Simulation summary

Compound & Space group & System & Functional & Remark & Result \\
\hline
orthorhombic NaAgN$_{2}$O$_{4}$ & Fdd2, no. 43 & (010) surface, 8.3 Å thin film & BLYP & - & electron affinity 3.84 eV \\
pyrite-type palladium dinitride & - & Y replacing Pd, 12.5% Y doping & DFT (r2SCAN) & doubtful & lattice constant a 5.061 Å; mean dopant–neighbour distance over the 6 closest atoms 2.347 Å; per-atom volume change ΔV/V$_{0}$ 1.566 % \\
trigonal Hf$_{2}$SnS$_{4}$Se$_{2}$ & P3m1, no. 156 & - & rVV10 & - & calculated widest gap in the density of states around E$_{F}$ 0.504 eV; calculated ε(lowest unoccupied) − ε(highest occupied) 0.504 eV \\
monoclinic ordered Ba$_{0.5}$Sr$_{1.5}$Cu & C2/m, no. 12 & (110) surface, 4.2 Å thin film & DFT (r2SCAN) & - & γ$_{surf}$ 0.51 J/m² \\
triclinic ordered Cs$_{0.5}$Rb$_{1.5}$Cd$_{2}$OSe$_{2}$ & P1, no. 1 & - & DFT (PBEsol) & - & calculated energy band gap 1.34 eV \\
orthorhombic Mn$_{5}$Al & Cmmm, no. 65 & neutral vacancy on the Mn sublattice (site 1 of 3), 36-atom simulation cell & DFT (r2SCAN) & doubtful & DOS near E$_{F}$ (about ±0.4 eV) 0.864 states/eV per atom; spin polarisation in the vicinity of the Fermi level 5.87 %; total magnetization of the cell 18.8 μB; largest on-site spin moment 3.250 μB \\
orthorhombic ScGe$_{2}$ (scandium digermanide) & Cmcm, no. 63 & - & optB86b-vdW & doubtful: it includes the strain energy of another functional's geometry & formation energy from the elements -0.63 eV atom⁻¹ \\
tetragonal YFe$_{2}$BSi & I4mm, no. 107 & (100) surface, 7.4 Å thin film & DFT (PBEsol) & - & electron work function 4.00 eV \\
WMo$_{2}$S$_{6}$ & - & Cr replacing W in a sheet, substituted fraction x = 1/4 & GAM & - & electron affinity 4.38 eV \\
triclinic Rh$_{2}$Pd$_{13}$ & P-1, no. 2 & (010) surface, 11.6 Å thin film & hybrid DFT (HSE06) & - & DOS near E$_{F}$ (about ±0.2 eV) 0.576 states/eV per atom; spin polarisation in the vicinity of the Fermi level -66.57 %; largest on-site spin moment 1.677 μB \\
MnCr2O8 & P-3 & - & hybrid DFT (HSE06) & doubtful: it includes the strain energy of another functional's geometry & formation energy from the elements -1.33 eV atom⁻¹ \\
TiNb3C3 & R3m & - & TM & doubtful: it includes the strain energy of another functional's geometry & formation energy from the elements -0.68 eV atom⁻¹ \\